Calculated properties

Task: estimate the RPBE result for a (001) slab of Fe5GeB2 (No. 140).
Answer: adsorption energy of COOH calculated with the RPBE functional -0.30 eV, adsorption energy of HCOO calculated with the RPBE functional -0.68 eV and DFT-RPBE adsorption energy of COOH relative to that of HCOO 0.38 eV

Q: What does PBEsol give for Ti13Si3B20 (No. 187)?
A: The compression modulus is 229 GPa.

Task: estimate the PBEsol result for TiTe (No. 187).
Answer: compression modulus 101 GPa

Task: estimate the r2SCAN result for Cu3RuO6 (No. 148).
Answer: volume per atom 10.1 A^3/atom

Task: estimate the r2SCAN+rVV10 result for Cs2AgAu2 (No. 64).
Answer: D_calc 8.15 g/cm^3, E_coh per atom 2.65 eV/atom and DOS at the Fermi level 0.357 per eV per atom

Q: What does r2SCAN give for ZrIrAs (No. 186)?
A: The volume per atom is 18.9 A^3/atom.

Task: estimate the r2SCAN result for MgV2O6 (No. 15).
Answer: shear modulus of elasticity 34 GPa and Young's modulus 85 GPa

Q: What does r2SCAN+rVV10 give for CsNa2Th4Mg6P6N4F (No. 139)?
A: The D_calc is 5.23 g/cm^3, the E_compound − E_competing phases is 7 meV per atom and the E_coh per atom is 4.79 eV/atom.

Task: estimate the r2SCAN+rVV10 result for ordered Zr1.5Ti1.5W2Se4.5S5.5 (No. 143).
Answer: computed bandgap energy 0.16 eV

Task: estimate the r2SCAN result for Tm2Rh3Ge (No. 166).
Answer: compression modulus 156 GPa

Task: estimate the r2SCAN result for Sc2Hf4Ta2C7 (No. 164).
Answer: D_calc 10.64 g/cm^3, E_compound − E_competing phases 9 meV per atom, E_coh per atom 7.78 eV/atom and DOS at the Fermi level 0.23 per eV per atom

Task: estimate the r2SCAN result for AgMgGe22O46 (No. 2) (remark: the magnetic order is undecided).
Answer: maximum local magnetic moment 0.46 μ_B, magnetisation μ_0M 0.02 T and energy of the lowest non-ferromagnetic order relative to the ferromagnetic state 0.0 meV per magnetic atom

Task: estimate the r2SCAN result for a (321) slab of Th3Co3Sb4 (No. 220).
Answer: specific surface energy 1.14 J m⁻²

Task: estimate the the study of a defect (r2SCAN, against HSE06's band edges) result for Cu-site Ni (Ni_Cu) in LiCuAl2S4 (No. 7).
Answer: defect formation energy E_f (E_F at midgap, most favorable chemical potentials) 0.42 eV

Q: What does r2SCAN+rVV10 give for ordered Ge0.375Si0.625 (No. 51)?
A: The D_calc is 3.55 g/cm^3, the E_compound − E_competing phases is 8 meV per atom and the E_coh per atom is 4.53 eV/atom.

Q: What does HSE06 give for Li3TaTe4 (No. 215)?
A: The computed bandgap energy is 2.43 eV.

Q: What does r2SCAN+rVV10 give for a (111) slab of La2Zr2O7 pyrochlore (remark: may be polar)?
A: The specific surface energy is 1.68 J m⁻².

Q: What does r2SCAN give for Ti2W (I4/mmm)?
A: The shear modulus of elasticity is 44 GPa and the Young's modulus is 121 GPa.

Task: estimate the r2SCAN result for V3Re4N5 (No. 187).
Answer: volume per atom 10.0 A^3/atom

Task: estimate the r2SCAN result for cubic Gd2O3.
Answer: shear modulus of elasticity 59 GPa and Young's modulus 155 GPa
Measurements on Gd2O3 (Ia-3) find a shear modulus of 55 GPa (cubic, 293 K) and a Young's modulus of 124 GPa (cubic).

Q: What does r2SCAN+rVV10 give for B20 CoSi?
A: The volume per atom is 10.5 A^3/atom.

Task: estimate the r2SCAN result for NaSr2GdSn12O16 (No. 6) (remark: the magnetic order is undecided).
Answer: maximum local magnetic moment 6.89 μ_B, magnetisation μ_0M 0.14 T and energy of the lowest non-ferromagnetic order relative to the ferromagnetic state 0.0 meV per magnetic atom

Q: What does r2SCAN give for Ni2VPb (No. 139)?
A: The ΔE_f is -0.01 eV/atom.

Task: estimate the r2SCAN result for Ti8O15 (No. 12).
Answer: D_calc 3.93 g/cm^3, E_compound − E_competing phases 78 meV per atom, E_coh per atom 6.70 eV/atom and DOS at the Fermi level 0.20 per eV per atom